Computed values

The point defect Cd_Si in zinc-blende Ge0.5Si0.5 (modeled as ordered, q = -2 defects at 1E20/cm³, no phonon scattering by electrons or holes) was studied in HSE06 (partly with r2SCAN force constants) + T-matrix and Boltzmann transport (remark: the same calculation in r2SCAN missed its lab check on dopants that give free carriers; the real, disordered material conducts heat much less well), where its mode-averaged phonon scattering rate at 0.5 THz due solely to defect-induced mass disorder equals 0.013 ns⁻¹, its mode-averaged phonon scattering rate at 1 THz due solely to defect-induced mass disorder equals 0.25 ns⁻¹, its mode-averaged phonon scattering rate at 1.5 THz due solely to defect-induced mass disorder equals 1.9 ns⁻¹, its mode-averaged phonon scattering rate at 2 THz due solely to defect-induced mass disorder equals 14 ns⁻¹, its mode-averaged phonon scattering rate at 3 THz due solely to defect-induced mass disorder equals 50 ns⁻¹ and its mode-averaged phonon scattering rate at 4 THz due solely to defect-induced mass disorder equals 23 ns⁻¹. Bi on Ga's site in β-Ga2O3 (C2/m) (octahedral Ga site, neutral, 1e20 defects/cm³) was studied in PBEsol (partly with r2SCAN force constants) + T-matrix and Boltzmann transport (remark: the same calculation in r2SCAN missed its lab check), where its mode-averaged phonon scattering rate at 1.5 THz due solely to defect-induced mass disorder equals 3.5 ns⁻¹, its mode-averaged phonon scattering rate at 2 THz due solely to defect-induced mass disorder equals 25 ns⁻¹, its mode-averaged phonon scattering rate at 3 THz due solely to defect-induced mass disorder equals 90 ns⁻¹, its mode-averaged phonon scattering rate at 4 THz due solely to defect-induced mass disorder equals 47 ns⁻¹ and its mode-averaged phonon scattering rate at 6 THz due solely to defect-induced mass disorder equals 25 ns⁻¹. Se on O's site in bixbyite In2O3 (Ia-3) (charge +4, Se relaxed off the site, like an interstitial beside a vacancy, no free-carrier scattering, 1e20 defects/cm³) was studied in PBEsol (partly with r2SCAN force constants) + T-matrix and Boltzmann transport (remark: the same calculation in r2SCAN missed its lab check on dopants that give free carriers), where its mode-averaged phonon scattering rate at 0.5 THz due solely to defect-induced mass disorder equals 0.0052 ns⁻¹, its mode-averaged phonon scattering rate at 1 THz due solely to defect-induced mass disorder equals 0.085 ns⁻¹, its mode-averaged phonon scattering rate at 1.5 THz due solely to defect-induced mass disorder equals 0.47 ns⁻¹, its mode-averaged phonon scattering rate at 2 THz due solely to defect-induced mass disorder equals 1.8 ns⁻¹, its mode-averaged phonon scattering rate at 3 THz due solely to defect-induced mass disorder equals 6.5 ns⁻¹ and its mode-averaged phonon scattering rate at 4 THz due solely to defect-induced mass disorder equals 11 ns⁻¹. The point defect Mn_In in InAs (q = -1, S = 5/2, without phonon–carrier scattering, n_def = 1×10²⁰ cm⁻³) was studied in PBEsol (partly with r2SCAN force constants) + T-matrix and Boltzmann transport (remark: the same calculation in r2SCAN missed its lab check on dopants that give free carriers; leaves out scattering by the defect's spin or reorientation; the change in the bonds probably reaches beyond the atoms calculated; the host's gap nearly or wholly closes in this functional), where its mode-averaged phonon scattering rate at 0.5 THz due solely to defect-induced mass disorder equals 0.020 ns⁻¹, its mode-averaged phonon scattering rate at 1 THz due solely to defect-induced mass disorder equals 0.53 ns⁻¹, its mode-averaged phonon scattering rate at 1.5 THz due solely to defect-induced mass disorder equals 9.8 ns⁻¹ and its mode-averaged phonon scattering rate at 2 THz due solely to defect-induced mass disorder equals 21 ns⁻¹.